* hexagonal AlCuY (space group P-62m), dilute Sn impurity: r²SCAN (remark: it replaces Al; with a chemical potential of -0.97 eV for the replaced atom) heat of solution from its element -1.25 eV
* TiN (titanium nitride), dilute Rh impurity: r²SCAN (remark: it replaces Ti; with a chemical potential of -2.86 eV for the replaced atom) heat of solution from its element 3.02 eV
* L12 scandium trialuminide (space group Pm-3m), dilute Au impurity: r²SCAN (remark: it replaces Al; with a chemical potential of -0.33 eV for the replaced atom) heat of solution from its element -1.05 eV
* MnP-type nickel monosilicide (space group Pnma), dilute Cu impurity: r²SCAN (remark: it replaces Ni; with a chemical potential of -0.85 eV for the replaced atom) heat of solution from its element 0.52 eV
* hexagonal Al$_{3}$Zr$_{3}$C$_{5}$ (space group P6$_{3}$/mmc), dilute Ta impurity: r²SCAN (remark: it replaces Zr; with a chemical potential of -2.1 eV for the replaced atom) heat of solution from its element -1.46 eV
* bcc chromium, dilute Si impurity: r²SCAN (remark: it replaces Cr) heat of solution from its element -0.54 eV, heat of solution at saturation 0.10 eV, change of volume -6.8 Å³ per solute atom
* WFe2P12 (space group Pbcn), dilute Al solute: r²SCAN (remark: it replaces Fe; with a chemical potential of -1.81 eV for the replaced atom) heat of solution from its element -0.70 eV
* cubic Cu$_{3}$AsS$_{4}$ (space group P-43m), dilute Mn impurity: r²SCAN (remark: it replaces As; with a chemical potential of -0.7 eV for the replaced atom) heat of solution from its element -2.52 eV